DFT results

## CH$_{3}$C(CH)CC(CH$_{2}$)CH$_{3}$* dissociation to CH$_{3}$C(CH)CC(CH)CH$_{3}$* + H* at the (10$\bar{1}$1) surface of ruthenium
RPBE//rev-vdW-DF2 results
remark: not checked against measurements
Δ$_{r}$E for separately adsorbed species: -0.41 eV

## Mo (110), bare, reaction Ru(tmm)(CO)3 → C7H5O3Ru* + H* (by C-H scission; Ru(tmm)(CO)3 = tricarbonyl(trimethylenemethane)ruthenium) at a full inhibitor layer of acetic acid (bound by AcOH → C2H3O* + O* + ½ H2; 3.9 per nm²), 1.54 nm² surface unit cell
optB88-vdW//r²SCAN+rVV10 results
remark: not checked against measurements; the inhibitors move aside, over an unknown barrier
reaction energy before product desorption, relative to the separated reactants: -0.04 eV